First-principles data

formula	space group	case	functional	result
ZrNiSi2(100) surface	Pmn2_1, no. 31	t_film = 3.9 Å	DFT-LDA	density of electronic states g(E) within roughly 0.2 eV on either side of the Fermi level 0.445 states/eV per atom
C38-type MnAlGe(100) surface	-	t_film = 5.8 Å	rVV10	density of electronic states g(E) within roughly 0.2 eV on either side of the Fermi level 0.747 states/eV per atom; spin polarization near E_F -15.79 %; maximum site-projected spin moment 2.296 μ_B
PbGe(110) surface	F-43m, no. 216	t_film = 6.8 Å	DFT-LDA	density of electronic states g(E) within roughly 0.2 eV on either side of the Fermi level 0.438 states/eV per atom
TaSiAs(100) surface	P4/nmm, no. 129	t_film = 8.7 Å	r2SCAN meta-GGA	density of electronic states g(E) within roughly 0.2 eV on either side of the Fermi level 0.438 states/eV per atom